MgIr2Zn3Si2 (P3m1) by r²SCAN → interband contribution to ε_2 at 3 eV 14, interband contribution to ε_2 at 5 eV 9.8
tetragonal AsFeMg (P4/nmm) by r²SCAN → interband contribution to ε_2 at 0.5 eV 9.1, interband contribution to ε_2 at 0.75 eV 8.0, interband contribution to ε_2 at 1 eV 6.8, interband contribution to ε_2 at 1.25 eV 9.2, interband contribution to ε_2 at 1.5 eV 9.0, interband contribution to ε_2 at 2 eV 16
orthorhombic Ni₈PSi₂ (Immm) by r²SCAN → interband contribution to ε_2 at 0.5 eV 78, interband contribution to ε_2 at 0.75 eV 60, interband contribution to ε_2 at 1 eV 43, interband contribution to ε_2 at 1.25 eV 36, interband contribution to ε_2 at 1.5 eV 29, interband contribution to ε_2 at 2 eV 18
La2RhCu (P21/m) by r²SCAN → interband contribution to ε_2 at 0.5 eV 53, interband contribution to ε_2 at 0.75 eV 31, interband contribution to ε_2 at 1 eV 20, interband contribution to ε_2 at 1.25 eV 19, interband contribution to ε_2 at 1.5 eV 21, interband contribution to ε_2 at 2 eV 18
tetragonal HfMnPt₂ (P4/mmm) by r²SCAN → interband contribution to ε_2 at 0.5 eV 27, interband contribution to ε_2 at 0.75 eV 36, interband contribution to ε_2 at 1 eV 54, interband contribution to ε_2 at 1.25 eV 34, interband contribution to ε_2 at 1.5 eV 27, interband contribution to ε_2 at 2 eV 23
rhombohedral Al₇Sr₃Zn₂ (R3̄m) by r²SCAN → interband contribution to ε_2 at 0.5 eV 45, interband contribution to ε_2 at 0.75 eV 53, interband contribution to ε_2 at 1 eV 47, interband contribution to ε_2 at 1.25 eV 42, interband contribution to ε_2 at 1.5 eV 36, interband contribution to ε_2 at 2 eV 25
SrNi6Ga12 (R-3m) by r²SCAN → interband contribution to ε_2 at 0.5 eV 71, interband contribution to ε_2 at 0.75 eV 73, interband contribution to ε_2 at 1 eV 52, interband contribution to ε_2 at 1.25 eV 46, interband contribution to ε_2 at 1.5 eV 43, interband contribution to ε_2 at 2 eV 26
rhombohedral C₃Ga₂Ta₅ (R3̄m) by r²SCAN → interband contribution to ε_2 at 0.5 eV 41, interband contribution to ε_2 at 0.75 eV 34, interband contribution to ε_2 at 1 eV 36, interband contribution to ε_2 at 1.25 eV 24, interband contribution to ε_2 at 1.5 eV 26, interband contribution to ε_2 at 2 eV 28